Simulation summary

crystal	space group	case	method	remark	result
clean AlN(10-10)	-	reaction PH3(g) → PH2* + H* (dissociative adsorption; PH2 goes to the Al atom and H to the N atom) at two bonded surface atoms (bare Al and bare N), 1.23 nm² cell	r2SCAN+rVV10	charges from the smooth valence density	Bader charge QB (reacting Al, TS) 2.37 e; Bader charge QB (reacting N, TS) -2.20 e; Bader charge QB (reacting P, TS) 0.52 e; Bader charge QB (reacting H, TS) 0.14 e
3C-SiC	F-43m	Fe on Si's site, 3C polytype, charge +1, spin 1/2, about D2d symmetry, nucleus: Si with 4 C at 1.88 to 1.89 Å, 5.34 Å from the atom with the most spin, mean of 4 alike	HSE06	the ground state is unsure; may be spin-contaminated	Voronoi spin population of the atom 0.000 electrons
isolated Co adatom on a 1T-ZrS₂ monolayer	-	-	HSE06+D3(BJ)//r2SCAN+rVV10	the same calculation in r2SCAN+rVV10 missed its lab check on metal adatoms	adsorption energy referenced to the isolated gas-phase atom (negative if bound) -2.934 eV
aqueous cleavage of the Sn-O bond of Sn(CH3)2(OH)-OSn(OH)2CH3 (a cluster model of a tin-oxo resist) by acid hydrolysis with H3O⁺	-	3 additional explicit water molecules, 1 M etchant, hydrolysis	PBE0-D3(BJ)/SMD//B3LYP-D4	this method missed its lab check; the change with temperature is unreliable; rough, as its top isn't a saddle; the metal has fewer neighbors than in many solids, so may react far more easily than its film; the metal may hold too few waters; ωB97M-V's barriers on metals are below measured ones; forms with a further bridge, which can be much lower, were left out	log10 of the per-bond transition state theory rate in s⁻¹ at 80 °C in 1 M etchant 7.7; log10 of the per-bond transition state theory rate in s⁻¹ at 160 °C in 1 M etchant 8.8
ZnCl2 adsorbed on W(110)	-	-	r2SCAN+rVV10//rev-vdW-DF2	the same calculation in rev-vdW-DF2 missed its lab check; some starts fell apart, so it may be short-lived	chemisorption or physisorption energy (negative if bound) -2.49 eV; formation energy referenced to solid Zn and gas-phase HCl and H₂ -3.22 eV
rutile TiO2	P42/mnm	Al on Ti's site next to Mg on Ti's site, charge -3, atom: O with 1 Ti at 1.79 Å, 1 Al at 1.87 Å and 1 Mg at 2.03 Å, 1.9 Å from the defect	PBEsol ΔSCF on r2SCAN geometries	such values missed their lab check	O 1s core-level shift relative to the perfect crystal -0.15 eV
ferroelectric o-phase (Pca21) ZrO₂ (001) layer between two grounded Mo (110) contacts	-	8 cation planes thick, bcc Mo strained to fit the film, abrupt single-domain model, polarization counted from cubic fluorite, with 1/2 O added and 1/2 H added for each outermost cation at its top interface, polarized away from the top interface, at the interface that the polarization points toward	r2SCAN+rVV10	not checked against measurements; the film reconstructed here	surface density of contacts between the film's O and the electrode's Mo 11.3 per nm²; length of the shortest contact between oxygen in the film and molybdenum in the electrode 2.09 Å; mean contact distance d(O_film–Mo_electrode) 2.17 Å; surface density of contacts between the film's Zr and the electrode's Mo 27.5 per nm²; length of the shortest contact between zirconium in the film and molybdenum in the electrode 2.79 Å; mean contact distance d(Zr_film–Mo_electrode) 3.23 Å
Mo₃Si	Pm3̄n, No. 223	Cu impurity, chemical potentials bounded by the elemental phases or spontaneous vacancy formation, competing compounds not considered	RPBE on r2SCAN geometries	not checked against measurements	equilibrium Ea for interstitial diffusion from the ground-state site, Mo-rich 5.80 eV; equilibrium Ea for interstitial diffusion from the ground-state site, Si-rich 4.58 eV
transition state no. 3 for Si-O bond cleavage of the SiO₂ cluster model Si(OH)₃-OSi(OH)₂F by aqueous H₃O⁺-assisted acid hydrolysis	-	3 further explicit waters, etchant at 1 mol/L, associative path; at this point: Si-O breaks and H transfer	B3LYP-D4/C-PCM	a structure keeps a stray imaginary mode	interatomic distance r(Si-O) for the bond to the departing group 2.016 Å; absolute value of the imaginary frequency 442 cm-1
amorphous oxide of In and Zn in the atomic ratio 2:1	-	O atom (bonded to 3 In and 1 Zn; 2.65 Å from the defect) at two interstitial H from a split H2 (charge 0; as one H on metal and a hydroxyl; the metals nearest to either H are Zn at 1.6 Å, Zn at 2.4 Å, In at 2.5 Å, Zn at 2.6 Å and In at 2.7 Å)	LAK on r2SCAN geometries	such values missed their lab check; a learned potential made the glass	¹⁷O quadrupolar coupling constant C_Q -1.58 MHz
rutile GeO₂ (P42/mnm) doped with Sn on 4.17% of the Ge sites (1.5×10²¹ cm⁻³)	-	neutral dopants arranged periodically, fixed undoped r2SCAN cell, without spin-orbit interaction	r²SCAN	the same calculation in HSE06 missed its lab check	calculated shift in bandgap energy from the undoped to the doped crystal (host-like band edges) 0.099 eV
amorphous oxide of In and Zn in the atomic ratio 1:2	-	O atom (bonded to 2 In and 1 Zn at 1.88 to 2.05 Å), quenched structure 4, no defects	r²SCAN	such values missed their lab check; a learned potential made the glass	¹⁷O quadrupolar coupling constant C_Q 4.35 MHz; EFG asymmetry parameter η 0.67
gas-phase addition Mo((CH3)3CN)2Cl2 + N2H4 → Mo((CH3)3CNH)((CH3)3CN)(NH2NH)Cl2	-	-	ωB97M-V//ωB97X-D3(BJ) (ωB97X-V for some structures)	-	κ_Eckart (highest TS, 100 °C) 7.4; κ_Eckart (highest TS, 200 °C) 3.1; κ_Eckart (highest TS, 300 °C) 2.1; κ_Eckart (highest TS, 400 °C) 1.7
gaseous SiH(NH2)2	-	name: diamidohydridosilicon	binary-encounter-Bethe (BEB) theory on G0W0 levels//ωB97X-D3(BJ)	not checked against measurements	⟨σ_ion v⟩ for Maxwellian electrons at kT_e = 2 eV 5.7e-16 m³/s; ⟨σ_ion v⟩ for Maxwellian electrons at kT_e = 3 eV 3.3e-15 m³/s; ⟨σ_ion v⟩ for Maxwellian electrons at kT_e = 5 eV 1.7e-14 m³/s; ⟨σ_ion v⟩ for Maxwellian electrons at kT_e = 10 eV 7.6e-14 m³/s
SiH₂I₂* dissociation to SiH₂I* + I* on the Co/Si termination of CoSi(100), EtCp-precovered at 1.9 nm⁻²	-	slab cell with a surface area of 1.56 nm²	harmonic transition-state theory on r2SCAN+rVV10//rev-vdW-DF2	the same calculation in rev-vdW-DF2 missed its lab check on clean surfaces' barriers; the barrier may be too low, as DFT didn't follow the whole path; the slab's lower magnetic state isn't used	log10 of the site-normalized backward rate constant in s⁻¹ at unit coverages, 300 °C -2.7; common logarithm of the reaction probability per surface collision from the gas phase at 300 °C, layer blocking not included 0.0
layered hexagonal (held flat) AlN with Mg on 8.33% of the cation sites and Zr on 8.33% of the cation sites	-	clamped to the wurtzite phase's (0001) plane at -2% biaxial strain, one quasi-random Al40Mg4Zr4N48 cell	LDA	the same calculation in HSE06 missed its lab check	calculated bandgap energy (counting any defect levels) 1.60 eV
InP	F-43m	interstitial Be at the In core of the 30° Shockley partial, Burgers vector 1/6⟨112⟩, line along ⟨110⟩, glide plane (111), core structure: glide set, with its core atoms paired along the line, one defect per 16.7 Å of line	HSE06 on r2SCAN geometries	not checked against measurements	most stable charge state at the dislocation core with the Fermi level 65% of the way up the gap 2 e; equilibrium charge state q in the bulk for EF = E_VBM + 65% of Eg 2 e
amorphous SiO2 with 4.1 OH per nm²	-	band of the bend of OH bonded to Si (mixed with the Si-O stretch of OH bonded to Si; the lower in wavenumber of 2 such; one mode per cell) at the reacting site before the step O-H* + O-Hf(C5H5)(NMe2)2* → (O)2Hf(C5H5)(NMe2)* + HNMe2 (earlier: HfCp(NMe2)3 binds at O-H and loses NMe2 as HNMe2), 1.5 nm² cell	rev-vdW-DF2	such values missed their lab check in r2SCAN+rVV10; one small patch, and a learned potential made the glass	harmonic frequency ω 1047 cm-1
near-interface As dangling bond back-bonded to one Al, one Ga and one In in Al₂O₃/As-terminated In₀.₅Ga₀.₅As(001)	-	1.0 Å into the In0.5Ga0.5As from interface 2, the lower As-terminated (001) face of In0.5Ga0.5As against Al2O3, total charge 0, reaction: As• + H2O → As-OH + H	RPBE	one path at one site in one model; a route with other bond changes is lower; the released atom ends up bonded, not free; an end point may not be fully relaxed; the climb out of an intermediate well exceeds this barrier; more than one step, with one saddle converged; HSE06 and r2SCAN have different tops; not checked against measurements	reverse activation energy 0.69 eV
monoclinic ZrO₂	P2₁/c, No. 14	vanadium replacing Zr, charge +2, spin 1/2, about C1 symmetry, nucleus: V with 6 O at 1.71 to 2.35 Å, part of the defect, 2.86 Å from the atom with the most spin	DD-PBE0 on HSE06 geometries	not checked against measurements; a lower, rearranged state exists	CQ(⁵¹V) -4.32 MHz
O interstitial near the amorphous Al₂O₃/amorphous InGa₃Zn₂O₈ interface	-	5.8 Å into the amorphous InGa3Zn2O8 from interface 1, bonded to 1 O at charge +2, bonded to 1 Ga + 2 In + 1 Zn at charge -2, Fermi level at the VBM of amorphous InGa3Zn2O8, against O2 molecules	r²SCAN	one site in one model; not checked against measurements	ΔHf (q = +2) 0.35 eV; ΔHf (q = +1) 0.53 eV
amorphous oxide of Ga and Zn in the atomic ratio 2:1	-	O atom (bonded to 3 Ga; 3.48 Å from the defect) at an O vacancy (charge +2; the missing O was bonded to 2 Ga and 1 Zn; nearest metals Ga at 2.0 Å, Ga at 2.3 Å, Zn at 2.5 Å, Ga at 3.1 Å and Ga at 3.4 Å)	LAK on r2SCAN geometries	such values missed their lab check; a learned potential made the glass; includes a lasting rearrangement of the glass	¹⁷O quadrupolar coupling constant C_Q 4.78 MHz
β-Ga₂O₃	-	O–H complex (Oᵢ–Hᵢ), net spin moment: 1 μB for charge 0, 0 μB for charge -1, metastable defect configuration for charge 0	DD-r2SCAN	one charge is never the lowest (negative U); the carrier changes its orbital on the way; the host also self-traps holes; such barriers missed their lab check, and real ones can be far lower	Marcus hole-capture barrier, q = -1 0.01 eV
the transition state for diffusion of N into the Ti(0001) surface	-	1.9 N atoms/nm², between its most stable site up to 2.15 Å deep and that 2.15 to 4.3 Å deep	rev-vdW-DF2	magnetic, but relaxed without spin	h_N above the clean-surface top atomic plane -1.68 Å; d_min(N–Ti) 1.96 Å; QTAIM charge of N -1.69 e